According to transition-state theory on r²SCAN+rVV10 (no better than guessing on published processes), the initial uptake of tricarbonyl(2,3-dimethylbutadiene)ruthenium with no inhibitor on clean Ru(0001) against amorphous Si3N4 bearing 4.3 F/nm² and 4.3 NH/nm² (P_prec = 10 Pa) (remark: this method missed its lab check on sticking probabilities; first steps on ideal surfaces, not a film's selectivity; one patch of a glass that a learned potential made; the slab has a lower form; this approach missed its lab check on selectivity; uptake on Ru(0001) may be too high; uptake on fluorinated Si3N4 may be too high) has a decadic logarithm of the precursor uptake rate on Ru(0001) divided by that on fluorinated Si3N4 at 150 °C of 17.2, a decadic logarithm of the precursor uptake rate on Ru(0001) divided by that on fluorinated Si3N4 at 250 °C of 14.8 and a decadic logarithm of the precursor uptake rate on Ru(0001) divided by that on fluorinated Si3N4 at 350 °C of 13.1.